Q: What does DFT (PBE) give for cubic AuGeAs (space group P2_13, No. 198)?
A: The formation energy is -0.03 eV/atom.

Task: estimate the r²SCAN+rVV10 result for monoclinic Ba2ZnSi2O7 (space group C2/c, No. 15).
Answer: formation energy -3.05 eV/atom

Task: estimate the r²SCAN+rVV10 result for NaNb2O4Br3 (space group Cmm2).
Answer: formation energy -2.21 eV/atom

Task: estimate the r²SCAN+rVV10 result for tetragonal Hg2CdSe (space group P4/mmm, No. 123).
Answer: formation energy -0.15 eV/atom

Q: What does DFT (r2SCAN) give for monoclinic Nd3Y(BO3)4 (space group Pm, No. 6)?
A: The formation energy is -3.30 eV/atom.

Q: What does hybrid DFT (HSE06) give for NaPt2Se3 (space group P63mc)?
A: The formation energy is -0.73 eV/atom.

Q: What does DFT (r2SCAN) give for triclinic Lu3GaZr2F20 (space group P1, No. 1)?
A: The formation energy is -3.98 eV/atom.

Task: estimate the DFT (r2SCAN) result for YAB (YAl3(BO3)4) (space group R32).
Answer: formation energy -3.09 eV/atom